Task: estimate the HSE06+D3 result for ordered Hf$_{0.75}$Ti$_{0.25}$S$_{2}$ (space group R$\bar{3}$m).
Answer: calculated band gap 1.4 eV

Task: estimate the PET-MAD-S 1.6 (machine-learned potential) result for Zn substituting for Ga in GaBPAs (space group R3m) (under -1.2% of biaxial strain in the (0001) plane (on the ordered crystal's own axes), 1 in 7).
Answer: ΔE$_{sub}$ 0.6 eV

Task: estimate the r2SCAN+rVV10 result for As substituting for Se in a sheet of ScSbSeTe2 (1 in 4) (remark: doubtful).
Answer: E$_{vac}$ − E$_{F}$ 5.4 eV

Q: What does r2SCAN meta-GGA give for the AsSU(100) surface (space group P4/nmm) (5.7 Å film) (remark: doubtful: it includes the strain energy of another functional's geometry)?
A: The γ$_{surf}$ is 1.1 J m-2.